* alpha-PbO2-type SnO2 (space group Pbcn), (110) surface, 3.7 Å film: DFT-HSE06 mean distance to the closest neighbouring atom 1.956 Å, z_max − z_min of the slab's atomic positions 2.783 Å, separation of the closest pair of atoms 1.952 Å
* KGdS2 (space group R-3m), (11-20) surface, 8.1 Å film: DFT-PBEsol mean distance to the closest neighbouring atom 2.752 Å, z_max − z_min of the slab's atomic positions 6.288 Å, separation of the closest pair of atoms 2.590 Å
* AsBa₂GaSn(100) slab (space group P2₁/m), 22.6 Å slab: DFT-r2SCAN mean distance to the closest neighbouring atom 2.788 Å, z_max − z_min of the slab's atomic positions 20.55 Å, separation of the closest pair of atoms 2.388 Å
* AgAuBaGe₂(100) slab (space group I4̄m2), 6.9 Å slab: DFT-r2SCAN mean distance to the closest neighbouring atom 2.740 Å, z_max − z_min of the slab's atomic positions 4.967 Å, separation of the closest pair of atoms 2.492 Å
* PSiTa(100) slab (space group P4/nmm), 10.2 Å slab: DFT-r2SCAN mean distance to the closest neighbouring atom 2.503 Å, z_max − z_min of the slab's atomic positions 8.710 Å, separation of the closest pair of atoms 2.428 Å
* Al₂In₃P₅(100) slab (space group C2), 9.0 Å slab: DFT-r2SCAN mean distance to the closest neighbouring atom 2.410 Å, z_max − z_min of the slab's atomic positions 8.024 Å, separation of the closest pair of atoms 2.253 Å
* BeTe₃Zn₂(100) slab (space group Imm2), 8.4 Å slab: DFT-HSE06 mean distance to the closest neighbouring atom 2.478 Å, z_max − z_min of the slab's atomic positions 6.769 Å, separation of the closest pair of atoms 2.374 Å
* CdPb₂Se₂Te(010) slab (space group Immm), 6.1 Å slab: DFT-r2SCAN mean distance to the closest neighbouring atom 2.832 Å, z_max − z_min of the slab's atomic positions 4.342 Å, separation of the closest pair of atoms 2.809 Å